Calculated properties

Compound	Case	Theory	Remark	QCC C_Q for Zn-67 [MHz]
amorphous Ga-Zn mixed oxide with a molar Ga-to-Zn ratio of 1:5	Zn atom (bonded to 4 O; 3.49 Å from the defect) at interstitial H (charge -1; as H on metal; nearest metals Zn at 1.7 Å, Zn at 1.7 Å, Zn at 2.2 Å, Zn at 2.8 Å and Zn at 3.4 Å)	LAK on r2SCAN geometries	such values missed their lab check; a learned potential made the glass; usually not the lowest form at this charge; the sign means little, as η is near 1	19.8